First-principles data

Cu₃Ti₂ in I4/mmm, #139 was studied in HSEsol, where its calculated band gap equals 0.0 eV.
Within r2SCAN, GdCu2 in Imma is found to have a calculated band gap of 0.0 eV.
Within HSE06, PtAlIn in P4/mmm (2 + 2 superlattice) is found to have a calculated band gap of 0.0 eV.
Within r2SCAN50, ordered HgSn₀.₅Ge₀.₅P₂ in I-4, #82 is found to have a calculated band gap of 2.7 eV.